{"formula": "Bi1 Cd1 Cl1 O2", "sg": "No. 38", "xc": "r2SCAN+rVV10", "calculated minimum direct band gap [eV]": 2.61}
{"formula": "YbYSc2O6", "sg": "P21/m", "xc": "r2SCAN", "calculated minimum direct band gap [eV]": 0.83}